Calculated properties

r²SCAN on r²SCAN+rVV10 geometries run on hydrogenated amorphous silicon nitride (SiN:H) with 20% H (modelled as Si44N62H26), one H2 molecule, at one cell's bottleneck, in a ring of 10 Si and 10 N atoms, centred 1.52 Å from the nearest atom of the undisturbed glass, closest contact H to H 1.73 Å (remark: not checked against measurements; the glass is a bond-switching model) finished: E_a for permeation (highest transition state on the easiest route through the glass vs. the free gas) = 0.70 eV, activation energy for diffusion, from the most stable site to the top of the easiest path through the glass = 0.67 eV
rev-vdW-DF2 run on clean Si(111)-2×2 with adatoms, band of the Si-Si stretch of SiH2 bonded to C and Si (mixed with the motion of the slab's own bonds; one mode per cell) at the reacting site after the step SiH3CH3(g) → SiH2CH3* + H* (at an adatom and the nearest rest atom (bare Si and bare Si)), 1.5 nm² cell (remark: not checked against measurements; the product may have lower forms) finished: I_IR per cell (E ⊥ surface) = 0.0 km/mol
DD-RSH-CAM run on tetragonal rutile SnO2, molybdenum atom occupying a tin lattice site (MoSn) finished: d_min(Mo–O), q = +2 = 1.89 angstrom, Mo displacement from the ideal lattice site, charge state +2 = 0.00 angstrom, d_min(Mo–O), q = +1 = 1.94 angstrom, Mo displacement from the ideal lattice site, charge state +1 = 0.00 angstrom, d_min(Mo–O), q = 0 = 2.01 angstrom, Mo displacement from the ideal lattice site, charge state 0 = 0.00 angstrom
r²SCAN-D4/SMD//B3LYP-D4 run on Si-O hydrolysis aided by H2PO4⁻ (aqueous, SiO2 modeled as the cluster Si(OSiH3)(OH)2-OSiH3), 3 further explicit waters, etchant at 1 mol/L, associative path (remark: this method missed its lab check; in ωB97M-V/SMD it lies below a neighboring minimum, so is no barrier from that side) finished: G_rel of the 2nd TS (H transfer, 25 °C, reference: reactants at infinite separation) = 44.1 kJ mol⁻¹
r2SCAN run on oxygen interstitial (O_i) in amorphous In-Ga oxide with In:Ga = 1:2, at a site where it rests at charge 0 as a peroxide ion, with O bonded to Ga at 1.93 Å, In at 2.58 Å, and O bonded to In at 2.09 Å, In at 2.22 Å (remark: a learned potential made the glass; not checked against measurements, and a related check on crystals missed; a single hole may be bound too weakly; one site in one model) finished: acceptor level (0/-) below E_c = 0.63 eV, double acceptor level (-/2-) below E_c = 1.10 eV, acceptor level (0/-) above E_v = 1.08 eV, double acceptor level (-/2-) above E_v = 0.61 eV
ωB97M-V//ωB97X-D3(BJ) run on gas-phase EI fragmentation AsClBr + e⁻ → [AsCl]⁺ + Br + 2e⁻ (remark: not checked against measurements) finished: thermochemical threshold E_th(0 K) = 11.41 eV
r²SCAN+rVV10//rev-vdW-DF2 run on conversion of surface-bound cyclo[C(C)CHCHCHCH] to cyclo[C(C)CCHCHCH] by O adatoms, with OH* as co-product, on Ir(111) (remark: the same calculation in rev-vdW-DF2 missed its lab check) finished: activation energy relative to the separately adsorbed reactants = 1.87 eV
transition-state theory on rev-vdW-DF2//r²SCAN+rVV10 run on bare Ru(0001) slab, tetrakis(dimethylamido)titanium adsorbed on a full inhibitor layer of aniline (bound by aniline → C6H6N* + ½ H2; 1.9 per nm²), less one molecule per cell,, 1.57 nm² cell, gas at 10 Pa (remark: not checked against measurements; with estimated vibrations) finished: lg θ_eq for molecular adsorption at 250 °C, with no reactions considered = 0.0
scalar-relativistic r²SCAN run on pair of neutral Na and As atoms in vacuum, lowest electronic state found, positive if the As end is positive finished: dipole moment μ at an interatomic distance of 0.5 Å = 0.76 D, dipole moment μ at an interatomic distance of 0.6 Å = -1.27 D, dipole moment μ at an interatomic distance of 0.7 Å = -4.10 D, dipole moment μ at an interatomic distance of 0.8 Å = -4.33 D, dipole moment μ at an interatomic distance of 0.9 Å = -4.61 D, dipole moment μ at an interatomic distance of 1 Å = -4.86 D
optB88-vdW//r²SCAN+rVV10 run on model native oxide of W: a-WO3, 4.1 OH nm⁻², reaction O-H* + MoF6 → O-MoF5* + HF, 1.46 nm² cell (remark: r2SCAN+rVV10 missed its lab check on barriers; one patch of a glass that a learned potential made) finished: activation energy from the adsorbed state = 0.96 eV, TS energy relative to separated reactants = 0.38 eV
r²SCAN+rVV10 run on a-Si3N4, one He atom, at one cell's lowest site, centred 2.45 Å from the nearest atom of the undisturbed glass, closest contact He to N 2.49 Å (remark: not checked against measurements; a learned potential made the glass) finished: solution energy E_sol (gas-phase reference, negative = bound) = 0.18 eV, zero-point energy (ZPE) contribution to the energy of solution = 0.05 eV
r²SCAN+rVV10 run on F_O point defect in R3c LiNbO3, located at the 180° domain wall with wall plane (11-20), the Y wall, charge +1, defect at (0.625, 0.875, 0.25) of the non-polar parent's rhombohedral cell, one defect per 82 Å² of wall finished: smallest F bond length, most stable domain-wall configuration = 1.99 angstrom, net Bader charge of F at its preferred position at the wall = -0.84 e, d_min(F) in the preferred domain = 2.03 angstrom, Bader charge on F in the energetically favoured domain = -0.82 e
ωB97X-D3(BJ) run on gaseous GeCl finished: μ_tot = 1.72 D
r²SCAN-D4/SMD//B3LYP-D4 with 12 explicit outer waters run on reaction of [BF2(OH)(H2O)] with HF in water to give [BF3(H2O)] and H2O (remark: not checked against measurements, and ωB97M-V/SMD's mean absolute error on binding constants is 1.8 log units) finished: decimal logarithm of the equilibrium constant K at 25 °C = 1.5
r2SCAN run on one Cl atom replacing one O atom in amorphous In-Ga-Zn oxide (In:Ga:Zn atomic ratio 4:2:3), at an O site originally bonded to Ga at 1.82 Å, Zn at 1.97 Å, Zn at 2.02 Å, In at 2.26 Å (remark: a learned potential made the glass; not checked against measurements; one site in one model; includes a lasting rearrangement of the glass) finished: reaction energy E_r for occupying the vacant O site from ½Cl2 (charge state going from 0 to +1, electron chemical potential at the CBM, negative if downhill) = -2.18 eV, reaction energy E_r for occupying the vacant O site from ½Cl2 (charge state going from +2 to +1, electron chemical potential at the CBM, negative if downhill) = -1.30 eV
B2GP-PLYP-D3(BJ)//ωB97X-D3(BJ) run on gas-phase dissociative electron attachment e⁻ + RhCp(CO) → Rh(CO)⁻ + Cp (remark: not checked against measurements; a ground state's spin is unsure) finished: thermochemical threshold E_th(0 K) = 1.59 eV
r²SCAN ΔSCF run on TiN(001)/m-ZrO2(010)/TiN(001) stack with 5.5 extra O atoms per nm², Ti atom (bonded to 3 O at 1.78 to 2.32 Å and 2 N at 1.94 to 2.05 Å; 1.7 Å from the defect's centre; 0.8 Å outside the electrode's outer plane) at a Ti vacancy (in the electrode's outer plane) in a stack (remark: atoms' shifts narrowly missed their lab check; one small model of the interface; includes a wider rearrangement of the stack; atoms move off their sites) finished: Ti 2p3/2 CEBE (zero at E_F, scale calibrated to one measured line) = 456.39 eV, ΔE_B(Ti 2p) relative to the electrode-interior average without the defect = 1.35 eV
r2SCAN run on regular O atom (as a self-trapping site) near the interface of SiO2 on Si3N4, 1.7 Å into the amorphous SiO2 from interface 2, at a site bonded to 2 Si (remark: one site in one model; shallow levels aren't counted) finished: stable charge state q for any E_F in the a-Si3N4 gap = 0.00 e
optB88-vdW//rev-vdW-DF2 run on SiH3SiHSiH3 adsorbed on Si/Ti-terminated C54-TiSi2(131) (axes a < b < c) (remark: the same calculation in rev-vdW-DF2 missed its lab check) finished: formation energy referenced to gas-phase SiH4 and H2 = -2.11 eV
r2SCAN run on amorphous indium gallium zinc oxide with an atomic ratio of In:Ga:Zn = 3:1:1, In atom (neighbours O at 2.12, 2.14, 2.15, 2.21, 2.22 and 2.35 Å; nearest metal Ga at 2.90 Å), defect-free, quenched sample 1 (remark: not checked against measurements; a learned potential made the glass) finished: initial-state In 1s core-level shift (CLS) from the mean In binding energy in the defect-free film = 0.17 eV
HSE06-D3//r²SCAN+rVV10 run on SiH(NMe2)3 adsorbed on bare β-Ga2O3(010), coverage 0.73 per nm², reacted: split into SiC4H12N2 (on Ga and O), H (on Ga) and C2H6N (on Ga), 1 Si-H and 1 Si-N bonds opened (remark: not checked against measurements; the surface is metastable, as it has a lower form; other products may be lower) finished: E_ads for reactive adsorption from the gas phase (negative if exothermic) = -3.85 eV
r2SCAN run on diamond-cubic Ge, substitutional yttrium (YGe), in its lowest form at each charge finished: relaxation volume at charge +1, Fermi level at the top of the valence band = 14.8 Å^3, charge-state +1 relaxation volume, Fermi level pinned to the conduction band edge = 22.3 Å^3, ∂E^f/∂ε_biax, (001) plane, tensile ε > 0, q = +1, E_F = VBM = -86 meV/%, strain derivative of the defect formation energy for uniaxial stress along [110] (tensile strain positive), charge state +1, E_F at the VBM, minimum over defect orientations = -108 meV/%, formation energy change per unit tensile strain under [110] uniaxial stress, highest value over orientations, q = +1, E_F at the valence band maximum = 23 meV/%
ωB97M-V//ωB97X-D3(BJ) run on gas-phase electron-impact dissociative ionization SiCl2(NH2)2 + e⁻ → NH2⁺ + SiCl2(NH2) + 2e⁻ (remark: not checked against measurements) finished: thermochemical threshold E_th(0 K) = 15.93 eV
r²SCAN+rVV10 run on Al(100) + 12.6 F/nm² (adsorbed on the bare surface), 1.27 nm² cell (remark: a rebuilt layer, which a real surface needn't reach) finished: average Bader charge before modification on lifted surface Al bonded to 6 added F = 0.00 e, final mean Bader charge on lifted surface Al with 6 bonds to added F = 2.65 e, mean interatomic distance r(Al–Al) in the intact back bonds before the surface is modified, for a lifted surface Al that goes on to bind 6 added F = 2.820 angstrom, bond length d_avg after modification (unbroken backbonds to Al neighbors, lifted surface Al coordinated to 6 added F) = 2.820 angstrom
ωB97X-D3(BJ) run on gaseous TaH5⁻, doublet, anion of: tantalum pentahydride finished: Hirshfeld charge on Ta = 0.09 e, lowest H Hirshfeld atomic charge = -0.22 e, max. Hirshfeld charge on one H atom = -0.19 e, Hirshfeld spin population on the Ta atom = 0.93, lowest spin population on an individual hydrogen atom from Hirshfeld analysis = 0.00, max. Hirshfeld spin on any one H atom = 0.02
HSE06 on r²SCAN+rVV10 geometries run on AlN, layered hexagonal, buckling suppressed by constraint, Lu dopant on 25% of cation sites, stress-free, one quasi-random Al36Lu12N48 cell (remark: not checked against measurements) finished: relative energy with respect to the wurtzite phase = 195.3 meV per formula unit
PBEsol on r²SCAN geometries run on cubic HfN (space group Fm-3m), vacancy-mediated migration of silicon, on Hf's site, paired with a vacancy of Hf (remark: not checked against measurements; activation energies built on it missed their lab check) finished: migration energy for three-dimensional diffusion = 4.35 eV, maximum saddle-point energy of the dopant-moving jumps, with the lowest dopant–vacancy pair as zero = 0.75 eV
transition-state theory on r²SCAN+rVV10 (no better than guessing on published processes) run on pristine W(110) compared to a-SiO2 with a surface OH density of 4.1 per nm², initial uptake of Hf(NO3)4 after the inhibitor acetic acid (100 Pa; a full layer wherever it stays), precursor at 10 Pa (remark: this method missed its lab check on sticking probabilities; first steps on ideal surfaces, not a film's selectivity; one patch of a glass that a learned potential made; the slab has a lower form; this approach missed its lab check on selectivity; uptake on W(110) is rough) finished: lg of the substrate-to-substrate uptake rate ratio, W(110) divided by SiO2, T = 250 °C = 8.7
r²SCAN+rVV10 run on bare W(110) slab, full inhibitor layer of pyridine (bound by pyridine → C5H4N* + ½ H2), 1.48 nm² cell, 4.7 molecules per nm² finished: largest gap diameter with the least tightly bound molecule missing = 2.1 angstrom, fractional surface coverage by the molecules' van der Waals spheres = 0.95, maximum gap diameter, d_max = 1.1 angstrom, mean z_top of the molecules above the surface = 5.1 angstrom
ωB97M-V/SMD//B3LYP-D4 run on the aqueous cleavage of the Si-C bond of Si(OH)3-C(SiH3)3 (a cluster model of SiC or SiCO) by acid hydrolysis with H3O⁺, 3 further explicit waters, etchant at 1 mol/L, associative path (remark: this method missed its lab check; a structure keeps a stray imaginary mode; probably too high, as the hydronium must stay beside the bond) finished: G(adduct intermediate) − G(separated reactants) at 25 °C = 88.6 kJ mol⁻¹
ωB97M-V//ωB97X-D3(BJ) run on dissociation of RuO2H2 into Ru(O)H2 and O in the gas phase (remark: not checked against measurements; unsure, as CCSD(T) disagrees) finished: energy required to break the bond at T = 0 K = 5.08 eV
RPBE//rev-vdW-DF2 run on AlBr adsorbed at the Al-terminated γ-TiAl(110) surface (remark: the same calculation in rev-vdW-DF2 missed its lab check) finished: adsorption energy, with more negative values meaning stronger binding = -2.05 eV, E_form (ref. Al(s), HBr(g), H2(g)) = -1.73 eV